Simulation summary

Calculations on Lu3Se2S [Immm, orthorhombic] with PBEsol yield a ΔH_f of -1.7 eV/atom.

Calculations on LiSr4TaNb2O12 [I4/mmm, tetragonal] with MS1 (remark: doubtful: it includes the strain energy of another functional's geometry) yield a ΔH_f of -3.0 eV/atom.

With r2SCAN, we obtain for Sc3CAs [Cmcm, orthorhombic] a ΔH_f of -1.1 eV/atom.

With rSCAN, we obtain for RbK3I4 [Cmmm] (remark: doubtful: it includes the strain energy of another functional's geometry) a ΔH_f of -1.8 eV/atom.

Calculations on Ti6GaSn [Pmm2, orthorhombic] with vdW-DF-C09 (remark: doubtful: it includes the strain energy of another functional's geometry) yield a ΔH_f of -0.3 eV/atom.

Calculations on ordered Ba0.5Ca0.5Y2O4 [F-43m, cubic] with PBEsol yield a ΔH_f of -3.4 eV/atom.

Calculations on Na4Co7O16 [P21] with PBEsol yield a ΔH_f of -1.1 eV/atom.

Calculations on ScAl2BP4 [Imm2, orthorhombic] with MACE-MPA-0 (machine-learned potential) yield a ΔH_f of -0.3 eV/atom.

Calculations on ZrCr2SiC4 [P3m1] with r2SCAN yield a ΔH_f of 0.1 eV/atom.

Calculations on Sn2Pt3S5Se5 [P3m1] with rev-vdW-DF2 yield a ΔH_f of -0.4 eV/atom.

Calculations on ZnHfF6 [P-31c, trigonal] with r2SCAN yield a ΔH_f of -3.6 eV/atom.

With SevenNet-l3i5 (machine-learned potential), we obtain for Mg2Zr3O8 [C2/m] a ΔH_f of -3.0 eV/atom.

With PBEsol, we obtain for Ca4CdSn2 [R-3m] a ΔH_f of -0.6 eV/atom.

With r2SCAN, we obtain for NbCu2 [I4/mmm, tetragonal] a ΔH_f of 0.1 eV/atom.

With PBEsol, we obtain for CdHg3STe3 [Amm2] a ΔH_f of -0.2 eV/atom.

With PBEsol, we obtain for CaCu3Si2 [P6/mmm] a ΔH_f of -0.3 eV/atom.

With PBEsol, we obtain for ScPtNS [P4/mmm] a ΔH_f of -0.7 eV/atom.

With PBEsol, we obtain for K3SeO4F [I4/mcm, tetragonal] a ΔH_f of -1.7 eV/atom.

Calculations on K2PdF3Br [Amm2, orthorhombic] with PBEsol yield a ΔH_f of -1.9 eV/atom.

Calculations on Pd4Ag5 [C2/m, monoclinic] with LDA (remark: doubtful: it includes the strain energy of another functional's geometry) yield a ΔH_f of 0.0 eV/atom.

With SevenNet-0 (machine-learned potential), we obtain for Sc4N [Cmce] (remark: doubtful: it relaxed to a cell whose proportions differ from the given one's by over 8%) a ΔH_f of -0.8 eV/atom.

Calculations on NbMoWReSe8 [Pmm2, orthorhombic] with HSE06+D3(BJ) yield a ΔH_f of -0.7 eV/atom.

Calculations on NdZnIn3 [I4mm, tetragonal] with mBEEF (remark: doubtful: it includes the strain energy of another functional's geometry) yield a ΔH_f of -0.4 eV/atom.

With PET-MAD-S 1.6 (machine-learned potential), we obtain for BaAg2ZnSi [Imm2, orthorhombic] a ΔH_f of -0.2 eV/atom.

With HSE06, we obtain for UIr6Ge6 [P6/mmm, hexagonal] (remark: not the ground state) a ΔH_f of -0.5 eV/atom.

With r2SCAN+D3(BJ), we obtain for C5H8O3 [C2/c, monoclinic] a ΔH_f of -0.5 eV/atom.

Calculations on Ca2Ni3P [R-3m, rhombohedral] with PET-OMat-S (machine-learned potential) yield a ΔH_f of -0.4 eV/atom.

With r2SCAN, we obtain for TaCuAl [Imma, orthorhombic] a ΔH_f of -0.3 eV/atom.

With r2SCAN, we obtain for ordered Mg0.2Hg0.8S0.6Te0.4 [R3m, rhombohedral] a ΔH_f of -0.3 eV/atom.

Calculations on NiTaMo4 [Cmmm, orthorhombic] with rMS-RPBEl (remark: doubtful: it includes the strain energy of another functional's geometry) yield a ΔH_f of 0.1 eV/atom.

Calculations on cubic perovskite barium bismuthate with MACE-MPA-0 (machine-learned potential) yield a ΔH_f of -2.0 eV/atom.

Calculations on Ge5Te6 [R-3m, rhombohedral] with rSCAN (remark: doubtful: it includes the strain energy of another functional's geometry) yield a ΔH_f of 0.0 eV/atom.